Q: What does r²SCAN on HSE06 geometries give for a complex of interstitial H and an O vacancy in θ-Al₂O₃ (q = 0, S = 1/2, 3-fold coordinated O site with a mean Al–O distance of 1.79 Å, approximate Cs symmetry) (remark: this charge is never the stable one)?
A: The spin population summed over all Al atoms is 0.56 electrons, the spin population summed over all H atoms is 0.19 electrons and the spin population summed over all O atoms is 0.25 electrons.

Q: What does rev-vdW-DF2 give for the reaction Si3H8* → SiH3SiH2* + SiH3* on Ni/Si-terminated NiSi(111) precovered with 1.9 (EtCp) per nm² (periodic surface cell of 1.54 square nanometres) (remark: not checked against measurements)?
A: The reaction energy with each species adsorbed separately is -1.42 eV.

Q: What does PBEsol (partly with r²SCAN force constants) + T-matrix and Boltzmann transport give for interstitial Na in β-Si3N4 in P63/m (charge +1, no free-carrier scattering, averaged over directions) (remark: the same calculation in r2SCAN missed its lab check on dopants that give free carriers; the defect's scattering is probably a little low; this method makes the pure crystal's conductivity far too high; rough, as an atom is too loosely held to be harmonic)?
A: The phononic thermal conductivity at 300 K with 1 × 10¹⁷ defects per cubic centimeter is 163 W/(m K), the κ_lat(300 K) at a defect concentration of 1×10¹⁸ cm⁻³ is 162 W/(m K), the lattice heat conductivity for 1 × 10¹⁹ defects per cubic centimeter at 300 K is 156 W/(m K), the lattice thermal conductivity (LTC) with 1 × 10^20 defects/cm^3 at T = 300 K is 122 W/(m K) and the phononic thermal conductivity at 300 K with 1 × 10²¹ defects per cubic centimetre is 55.8 W/(m K).

Q: What does optB88-vdW//rev-vdW-DF2 give for the dissociation of adsorbed N₂H₄ into adsorbed NH₂NH and H on Ir(211) with 1.6 preadsorbed Cp ligands per nm² (periodic surface cell of 1.82 square nanometres) (remark: the same calculation in rev-vdW-DF2 missed its lab check on clean surfaces' barriers)?
A: The activation energy from the adsorbed reactant is 0.59 eV and the reverse Ea relative to isolated adsorbed products is 1.28 eV.

Task: estimate the r²SCAN result for interstitial O in amorphous In-Ga-Zn oxide (In:Ga:Zn = 2:1:1) (at a site where it rests at charge 0 as a peroxide ion, with O bonded to In at 2.25 Å, In at 2.34 Å, and O bonded to In at 2.23 Å, In at 2.29 Å, In at 2.30 Å) (remark: a learned potential made the glass; not checked against measurements, and a related check on crystals missed; a single hole may be bound too weakly; one site in one model; includes a lasting rearrangement of the glass).
Answer: (0/-) thermodynamic transition level below the conduction band edge 0.34 eV, (-/2-) thermodynamic transition level below the conduction band edge 0.96 eV, (0/-) thermodynamic transition level above the valence band edge 0.70 eV and (-/2-) thermodynamic transition level above the valence band edge 0.09 eV

Task: estimate the HSE06 on r²SCAN geometries result for an O atom (bonded to 2 In and 2 Zn; 2.85 Å from the defect) at an O vacancy with one H 2.6 Å away (charge -1; as H on metal; the missing O was bonded to 3 In and 1 Zn; the metals nearest to the vacant site are Ga at 1.7 Å, In at 1.7 Å, In at 2.5 Å, In at 2.9 Å and Zn at 3.2 Å) in a-In–Ga–Zn–O with cation ratio In:Ga:Zn = 4:1:1 (remark: such values missed their lab check; a learned potential made the glass; metals trap two of the electrons, and in HSE06 such forms are almost never as stable as charge +1).
Answer: nuclear quadrupole coupling constant C_Q of ¹⁷O 2.00 MHz

Q: What does rev-vdW-DF2 give for the TiSi(210) slab with one Hf atom substituted at the Ti site 0.8 Å below its Si/Ti-terminated surface (axes labelled so that b < c < a)?
A: The Hf z-coordinate relative to the top atoms of the clean slab (positive towards vacuum) is -0.77 angstrom, the off-centre displacement of the hafnium atom is 0.08 angstrom, the minimum Hf–Si interatomic distance is 2.61 angstrom, the minimum Hf–Ti interatomic distance is 3.18 angstrom, the QTAIM charge of Hf is 1.19 e and the max. host atom displacement is 0.09 angstrom.

Task: estimate the B3LYP-D4/C-PCM result for the third transition state along the aqueous fluorine anion (F⁻) etching pathway of SiGe, modeled as Ge-O bond cleavage in the Ge(SiH₃)₃-OH cluster (3 further explicit waters, etchant at 1 mol/L, associative path; at this point: Ge-O breaks and H transfer).
Answer: Ge–O(leaving group) distance 2.533 angstrom and modulus of the imaginary frequency ωi 902 cm^-1

Q: What does r²SCAN with a full core hole give for an O atom (neighbours In at 2.07 Å (which has 5 O), In at 2.08 Å (6 O), In at 2.14 Å (6 O), Zn at 2.20 Å (5 O)) in In-Zn-O in the amorphous phase (In:Zn at. ratio 2:1) (melt-quench model no. 8, without defects, 1 eV smearing, energy calibration from the experimental ZnO peak position) (remark: such values missed their lab check; a learned potential made the glass)?
A: The oxygen K-edge XAS onset (0.25 Mb cross-section threshold) is 531.65 eV, the O K-edge absorption centroid position in the 528–548 eV window is 538.44 eV, the position of the 1st of 3 absorption peaks at the O K edge is 533.1 eV, the O K-edge NEXAFS peak energy (2nd peak out of 3) is 537.3 eV and the energy position of peak 3 of 3 in the O K-edge absorption spectrum is 539.4 eV.

Task: estimate the LAK on r²SCAN geometries result for the P63mc phase of GaN incorporating 2.7×10²¹ Ca atoms per cm³ in place of 6.25% of its Ga atoms (periodically doped with neutral impurities, r2SCAN cell parameters from before doping, excluding SOC) (remark: not checked against measurements).
Answer: total moment μ_tot per dopant 1 Bohr magnetons, atom-resolved magnetic moment M(Ca) 0.06 Bohr magnetons and magnetization on the sites adjacent to Ca 0.70 Bohr magnetons

Task: estimate the r²SCAN on r²SCAN+rVV10 geometries result for an F atom (in F4HO2W; bonded to W; accepting 2 H bonds from O; one of 4 alike) of the adsorbed product of the step O-WF5* + H2O2 → O-WF4(OOH)* + HF (earlier: WF6 binds at O-H and loses F as HF) on α-cristobalite SiO₂(101) with 4.9 Q³ silanols/nm² (adsorbed at an areal density of 0.61/nm²) (remark: the product may have lower forms).
Answer: ground-state q_Bader(F) -0.68 e, Bader charge on core-ionised F, counting the hole's positive charge 0.02 e, extra electrons in the adsorbate's Bader volumes with the core hole relative to the ground state (overestimate of charge transfer) 0.15 and initial-state F 1s CLS range over like atoms (max − min) 0.23 eV

Task: estimate the binary-encounter-Bethe (BEB) theory on G0W0 levels//ωB97X-D3(BJ) result for gaseous MoO(Me-amd)2 (name: bis(N,N'-dimethylacetamidinato)oxomolybdenum) (remark: not checked against measurements).
Answer: total electron impact ionisation cross-section at 50 eV 38.0 Å², total electron impact ionisation cross-section at 70 eV 40.1 Å², total electron impact ionisation cross-section at 100 eV 39.1 Å², total electron impact ionisation cross-section at 200 eV 31.2 Å², total electron impact ionisation cross-section at 500 eV 18.4 Å² and total electron impact ionisation cross-section at 1000 eV 11.2 Å²

Task: estimate the r²SCAN+rVV10 result for a shorted capacitor of wurtzite Zn0.67Mg0.33O (0001) between Al-ended RuAl(001) electrodes (8 cation planes thick, ordered alloy with zigzag chains of the rarer cation, CsCl-type RuAl strained to fit the film, abrupt single-domain model, at the interface that the polarization points away from) (remark: not checked against measurements; the electrode is strained by up to 5.9%).
Answer: areal density of O(film)–Al(electrode) contacts 11.0 per nm², length of the shortest contact between oxygen in the film and aluminum in the electrode 1.79 angstrom, average O(film)–Al(electrode) contact distance 1.81 angstrom, areal density of Zn(film)–Al(electrode) contacts 1.2 per nm², length of the shortest contact between zinc in the film and aluminum in the electrode 2.57 angstrom and average Zn(film)–Al(electrode) contact distance 2.57 angstrom

Task: estimate the PBEsol ΔSCF on HSE06 geometries result for a Si atom (bonded to 3 Si at 2.36 to 2.38 Å; 0.0 Å from the defect's centre; 0.5 Å into the Si from the interface) at a Si dangling bond (backed by three Si) (charge -1; 0.5 Å into the Si from the interface) in a stack of SiO₂-covered Si(001) strained by 1.5% in biaxial compression (remark: atoms' shifts narrowly missed their lab check; one small model of the interface; the frozen core made Si's shifts 12% too large in test molecules).
Answer: Si 2p core-level shift relative to the mean binding energy inside defect-free Si -1.18 eV, initial-state Si 2p CLS vs. the mean line of the defect-free Si interior -1.10 eV and Si 2p BE shift due to core-hole screening, relative to the mean line inside the Si in the absence of the defect -0.08 eV

Q: What does r²SCAN give for B on Al's site next to C on N's site in wurtzite AlN in P63mc (charge +2, Cs symmetry, atom: the defect's C, with 1 B, 1 N and 2 Al as neighbours)?
A: The maximum eigenvalue of the atom's 3×3 on-site Hessian block (all other atoms frozen) is 33.9 eV/Å², the self-force constant along the middle principal axis with the rest of the lattice frozen is 12.2 eV/Å² and the self-force constant along the softest principal axis with the rest of the lattice frozen is 8.41 eV/Å².

Q: What does r²SCAN+rVV10 give for the reaction O-Zr(NMe2)3* + H2O → O-Zr(NMe2)2(OH)* + HNMe2 (co-reactant's ligand exchange; following O-H* + Zr(NMe2)4 → O-Zr(NMe2)3* + HNMe2; the grafted Zr is bonded to two O and one OH of the surface) on hydroxylated m-ZrO₂(001) (7.5 bridging OH nm⁻²) (computational cell spanning 1.07 nm^2) (remark: not checked against measurements)?
A: The ΔE_ads of the pre-reaction complex (negative when bound) is -0.98 eV, the energy of the separated products relative to the separated reactants is -0.43 eV, the reaction energy at the best site found, after byproduct desorption and relative to the separated reactants is -0.97 eV, the reaction energy ΔEr before product desorption, referenced to the separated reactants is -1.47 eV and the E_des of the gas-phase product is 1.04 eV.

Q: What does PBEsol on rescaled r²SCAN geometries give for a free-standing (100) nanofilm (thickness 1.23 nm) of orthorhombic Ni₂Si in Pnma (30 atomic planes, both surfaces truncated at the Ni plane 0.63 Å above the next Ni plane, current in the [001] direction at 300 K) (remark: not checked against measurements)?
A: The G_ball/W is 5.63 G₀/nm, the area-normalized ballistic conductance is 0.354 ×10¹⁵ S/m², the ballistic conductance per area normalized to the bulk value is 0.578 and the bulk-normalized conductivity (CRTA, same τ as bulk) is 0.344.

Q: What does HSE give for substitutional N on an O site with added H near the amorphous HfO₂/amorphous In₃GaZn₂O₈ interface (within non-crystalline In₃GaZn₂O₈, 0.5 Å from interface no. 1) (remark: one site in one model)?
A: The spin-only total magnetic moment of the supercell, charge state 0 is 0.00 Bohr magnetons.

Task: estimate the G0W0@ωB97X-D3(BJ)//ωB97X-D3(BJ) result for gaseous Pd(allyl)H (name: (allyl)hydridopalladium) (remark: not checked against measurements).
Answer: binding energy of occupied level 1, counted from the highest, with levels of like energy grouped 8.3 eV, binding energy of occupied level 2, counted from the highest, with levels of like energy grouped 9.2 eV, binding energy of occupied level 3, counted from the highest, with levels of like energy grouped 9.6 eV, binding energy of occupied level 4, counted from the highest, with levels of like energy grouped 10.3 eV, binding energy of occupied level 5, counted from the highest, with levels of like energy grouped 11.5 eV and binding energy of occupied level 6, counted from the highest, with levels of like energy grouped 12.3 eV

Task: estimate the GGA-PBEsol result for orthorhombic IrSi in Pnma (MnP prototype, b < a < c setting, [010] tensile loading, other stresses relaxed to zero) (remark: the same calculation in r2SCAN missed its lab check; in r2SCAN an instability sets in before the peak).
Answer: tensile σ_ideal (first true-stress peak) 19.8 GPa

Q: What does HSE give for a complex of a Sr atom occupying a La lattice site and a Si atom occupying a La lattice site in hexagonal La₂O₃ (ground-state structure at each charge state q) (remark: not checked against measurements)?
A: The relaxation volume ΔV_rel of the 0 charge state is -1.6 Å3, the strain derivative of the formation energy in charge state 0 under tensile biaxial strain in the (001) plane is 234 meV/%, the dE_f/dε for uniaxial stress ∥ [100] (ε > 0 in tension, q = 0, min. over orientations) is 31 meV/% and the maximum ∂E_form/∂ε over orientations, uniaxial tension along [100] with lateral relaxation, charge state 0 is 44 meV/%.

Q: What does r²SCAN+rVV10 give for one Pb atom on a free-standing 1H-WSe₂ sheet with an O impurity on one Se site of the upper surface (adsorption minimum, atom coming from beneath the sheet)?
A: The atoms-in-molecules (AIM) charge on Pb is 0.18 e, the local magnetic moment on the Pb atom from Hirshfeld partitioning is 1.51 Bohr magnetons, the total magnetization is 2 Bohr magnetons and the shortest Pb–Se interatomic distance is 2.78 angstrom.

Task: estimate the rev-vdW-DF2 result for inward diffusion of N at the Al-terminated θ-CuAl2(001) surface (the most weakly bound atom of an adsorbed layer of 9.6 N atoms/nm² (7 per cell), with the others left on the surface, from its most stable site on the surface to that up to 2.15 Å deep) (remark: not checked against measurements; the layer reconstructs the surface, and other reconstructions may be lower; metastable, as a structure with another adatom moved lies lower; a whole plane shifted sideways, so it may depend on the slab's size; a lower route may have been missed; a lower minimum on the outer side makes the barrier from there higher; not the effective barrier, as the route passes a lower minimum that would trap the atom).
Answer: transition-state energy relative to the initial state, excluding zero-point energy 0.47 eV

Q: What does r²SCAN give for an In atom (bonded to 6 O; to 5 O without the defect; 2.99 Å from the defect) at interstitial H (charge +1; as a hydroxyl; nearest metals Zn at 2.3 Å, Zn at 2.4 Å, Ga at 2.4 Å, Ga at 2.5 Å and In at 3.0 Å) in amorphous In-Ga-Zn oxide (In:Ga:Zn = 2:3:1) (remark: not checked against measurements; a learned potential made the glass; without the cell's charged background, about 0.2 eV higher per unit of positive charge; with the core hole its sign may differ)?
A: The initial-state chemical shift of the In 1s binding energy from its mean in the defect-free film is -0.24 eV and the initial-state chemical shift of the In 1s XPS binding energy from the same atom's defect-free value is 0.06 eV.